[HSE06] HfZrO4 [Cmmm], Ce on Hf's site, with the pure elements as reservoirs (remark: a hybrid suits this metal reservoir poorly; not checked against measurements): formation energy with Fermi level in mid gap = 0.42 eV, most stable charge with Fermi level in mid gap = 0.00 e, formation energy with Fermi level at valence band top (charge 0) = 0.42 eV, formation energy with Fermi level at valence band top (charge -1) = 3.77 eV